DFT results

When a slab cut parallel to the (100) plane of AgNiO2 (slab thickness of about 10 Å, indexed in the ordered cell, O atoms nearest the surface replaced with Se) is calculated with hybrid DFT (HSE06), the density of states within about 0.2 eV of the Fermi energy is 0.071 states/eV per atom and the near-EF spin polarization is 51.09 %.
We ran DFT (LDA) on the (110) VMn2Zn surface in P4/mmm, #123 (8.2 Å thick film) (remark: doubtful) and found that its density of states within about 0.2 eV of the Fermi energy is 0.891 states/eV per atom, its near-EF spin polarization is -27.74 % and its largest local magnetic moment (spin contribution) is 2.456 Bohr magnetons.
We ran DFT (r2SCAN) on the (010) surface of Sc2IrCoGa4 in Amm2 (10.2 Å film) and found that its density of states within about 0.2 eV of the Fermi energy is 0.728 states/eV per atom.
When a slab cut parallel to the (110) plane of Nb2RuTe4 (slab thickness of about 11 Å, indexed in the ordered cell, Te atoms nearest the surface replaced with Se) is calculated with DFT-PBEsol, the density of states within about 0.2 eV of the Fermi energy is 0.511 states/eV per atom.
We ran PBEsol+SOC on the (110) FeCoAl2 surface in Fm-3m, #225 (4.0 Å thick film) and found that its density of states within about 0.2 eV of the Fermi energy is 1.104 states/eV per atom, its largest local magnetic moment (spin contribution) is 2.038 Bohr magnetons and its largest orbital moment magnitude on any atom is 0.083 Bohr magnetons.
We ran r2SCAN+rVV10 on the (10-10) MgSc2N surface in P6_3/mmc, #194 (11.1 Å thick film) and found that its density of states within about 0.2 eV of the Fermi energy is 0.828 states/eV per atom.
We ran DFT (LDA) on the (111) WO2 surface in Fm-3m, #225 (14.1 Å thick film) and found that its density of states within about 0.2 eV of the Fermi energy is 1.315 states/eV per atom.
When the (100) TaNi7As2 surface in I4/mmm, #139 (5.5 Å thick film) is calculated with DFT-PBEsol, the density of states within about 0.2 eV of the Fermi energy is 0.794 states/eV per atom.
When a slab cut parallel to the (101) plane of WGe2 (~12 Å thick, outermost Ge replaced by Si) is calculated with hybrid DFT (HSE06), the density of states within about 0.2 eV of the Fermi energy is 0.341 states/eV per atom.
We ran DFT (r2SCAN) on the (10-10) Co2Ag surface in P-3m1, #164 (6.8 Å thick film) and found that its density of states within about 0.2 eV of the Fermi energy is 0.690 states/eV per atom, its near-EF spin polarization is -63.30 % and its largest local magnetic moment (spin contribution) is 2.083 Bohr magnetons.
We ran DFT (r2SCAN) on a slab cut parallel to the (110) plane of Ti4AgZn (ca. 8 Å thick) and found that its density of states within about 0.2 eV of the Fermi energy is 1.411 states/eV per atom.
When the (110) surface of Zn3Al in P4/mmm (5.9 Å film) is calculated with mBEEF (remark: doubtful), the density of states within about 0.2 eV of the Fermi energy is 0.441 states/eV per atom.
We ran hybrid DFT (HSE06) on the (110) surface of Ca2PtAs2 in C2/m (7.9 Å film) and found that its density of states within about 0.2 eV of the Fermi energy is 0.370 states/eV per atom.
We ran HSEsol on BaIr in R-3m, #166 and found that its density of states within about 0.2 eV of the Fermi energy is 0.557 states/eV per atom, its near-EF spin polarization is -25.32 % and its largest local magnetic moment (spin contribution) is 0.552 Bohr magnetons.
When the (110) surface of NiCuTe in F-43m (4.1 Å film) is calculated with DFT-PBEsol, the density of states within about 0.2 eV of the Fermi energy is 1.135 states/eV per atom.
We ran DFT-PBEsol on the (110) AuCu2Zn surface in Pmmm, #47 (8.7 Å thick film) and found that its density of states within about 0.2 eV of the Fermi energy is 0.314 states/eV per atom.
When VRuRhZn in F-43m is calculated with DFT-PBEsol, the density of states within about 0.2 eV of the Fermi energy is 0.242 states/eV per atom, the mean Fermi velocity ⟨vF⟩ is 3.223 10⁵ m/s, the Voigt–Reuss–Hill shear modulus is 100.5 GPa, the VRH Young's modulus is 265.7 GPa, the single-crystal elastic constant C11 is 363.2 GPa and the single-crystal elastic constant C12 is 190.4 GPa.
When the (11-20) Cr2AlC surface in R-3m, #166 (8.4 Å thick film) is calculated with DFT (LDA), the density of states within about 0.2 eV of the Fermi energy is 0.794 states/eV per atom, the near-EF spin polarization is 18.32 % and the largest local magnetic moment (spin contribution) is 2.772 Bohr magnetons.
We ran DFT (LDA) on the (100) Pd2Si surface in P4/nmm, #129 (7.4 Å thick film) and found that its density of states within about 0.2 eV of the Fermi energy is 0.348 states/eV per atom.
We ran DFT-PBEsol on the (101) Ba4AgIn surface in P4/mmm, #123 (7.9 Å thick film) and found that its density of states within about 0.2 eV of the Fermi energy is 1.068 states/eV per atom.
We ran AM05 on the (10-10) La3In2Ge surface in P-3m1, #164 (14.0 Å thick film) and found that its density of states within about 0.2 eV of the Fermi energy is 0.884 states/eV per atom.
When a slab cut parallel to the (001) plane of TiMoAl4 (approximately 12 Å in thickness, {001}-oriented in the parent tetragonal frame, nickel in place of the outermost titanium) is calculated with hybrid DFT (HSE06), the density of states within about 0.2 eV of the Fermi energy is 0.400 states/eV per atom.
We ran HSEsol on the (110) Sc8C2O surface in C2/m, #12 (11.2 Å thick film) and found that its density of states within about 0.2 eV of the Fermi energy is 0.736 states/eV per atom.
We ran HISS on the (11-20) SrAu3 surface in R-3m, #166 (11.7 Å thick film) and found that its density of states within about 0.2 eV of the Fermi energy is 0.290 states/eV per atom.
When the (110) Sc5Cu4Al surface in P4/mmm, #123 (9.1 Å thick film) is calculated with r2SCAN+D3(BJ)-ATM, the density of states within about 0.2 eV of the Fermi energy is 0.841 states/eV per atom.
When the (0001) PdCu3Ga3 surface in P6_3/m, #176 (8.3 Å thick film) is calculated with DFT (r2SCAN), the density of states within about 0.2 eV of the Fermi energy is 0.386 states/eV per atom.
When a slab cut parallel to the (001) plane of BaMg2Au (slab thickness of about 13 Å, indexed in the ordered cell, Mg atoms nearest the surface replaced with Li) is calculated with DFT-PBEsol, the density of states within about 0.2 eV of the Fermi energy is 0.656 states/eV per atom.
When a slab cut parallel to the (111) plane of Fr2WBr6 (with a thickness of about 12 Å, orientation given in the ordered crystal's own axes) is calculated with BEEF-vdW, the density of states within about 0.2 eV of the Fermi energy is 1.511 states/eV per atom.
We ran DFT-PBEsol on the (0001) Mo2Cr surface in P-3m1, #164 (5.3 Å thick film) and found that its density of states within about 0.2 eV of the Fermi energy is 1.160 states/eV per atom.
When the (0001) V4Mo surface in R-3m, #166 (17.4 Å thick film) is calculated with DFT (r2SCAN), the density of states within about 0.2 eV of the Fermi energy is 1.472 states/eV per atom.
We ran optB88-vdW on the (110) LaRhP surface in I4_1md, #109 (4.3 Å thick film) and found that its density of states within about 0.2 eV of the Fermi energy is 0.628 states/eV per atom.
When the (10-11) Sc4S surface in R-3m, #166 (8.8 Å thick film) is calculated with HSE12s (remark: doubtful: the cells may differ in a second way, such as a distortion that only some of them made, so their differences needn't come from the stated change), the density of states within about 0.2 eV of the Fermi energy is 0.957 states/eV per atom.